Within r²SCAN on HSE06 geometries, Cd on In's site next to Cd on In's site in zinc-blende InP (F-43m) (charge -1, spin 1/2, about C2v symmetry, nucleus: In with 4 P at 2.55 to 2.57 Å, 6.4 Å from the atom with the most spin, mean of 2 alike) (remark: probably depends on the cell's size; rough, as it's sensitive to the k-mesh; the isotropic part lacks core polarization; in a test radical the isotropic part was over 25% off the all-electron value) is found to have an isotropic ¹¹⁵In hyperfine coupling a of -27.8 MHz and an axial ¹¹⁵In hyperfine coupling b (A∥ = a + 2b) of 5.02 MHz.

N on O's site next to N on O's site in InGaZnO4 (P2/m) (Ga and Zn ordered in rows, charge -1, spin 1/2, on the O site with 2 Ga and 2 Zn at a mean 2.03 Å and the O site with 2 Ga and 2 Zn at a mean 2.03 Å, about C1 symmetry, nucleus: In with 6 O at 2.15 to 2.22 Å, 3.23 Å from the atom with the most spin) was studied in r²SCAN on HSE06 geometries (remark: the isotropic part lacks core polarization), where its isotropic ¹¹⁵In hyperfine coupling a equals -25.9 MHz and its axial ¹¹⁵In hyperfine coupling b (A∥ = a + 2b) equals -0.35 MHz.

The N-vacancy pair (NO–VIn) in c-In$_{2}$O$_{3}$ (charge 0, spin 1, on the In site with 6 O at a mean 2.19 Å, about C1 symmetry, nucleus: In with 6 O at 2.12 to 2.22 Å, 4.91 Å from the atom with the most spin) was studied in r²SCAN on HSE06 geometries (remark: the isotropic part lacks core polarization), where its isotropic ¹¹⁵In hyperfine coupling a equals 7.92 MHz and its axial ¹¹⁵In hyperfine coupling b (A∥ = a + 2b) equals 0.60 MHz.

Within PBEsol on HSE06 geometries, In on Hf's site next to S on O's site in monoclinic HfO2 (P21/c) (charge 0, spin 1/2, on the O site with 3 Hf at a mean 2.08 Å, about C1 symmetry, nucleus: In with 5 O at 2.07 to 2.38 Å and 1 S at 2.36 Å, part of the defect, 2.36 Å from the atom with the most spin) (remark: this charge is never the stable one; the isotropic part lacks core polarization) is found to have an isotropic ¹¹⁵In hyperfine coupling a of 92.6 MHz and an axial ¹¹⁵In hyperfine coupling b (A∥ = a + 2b) of 9.32 MHz.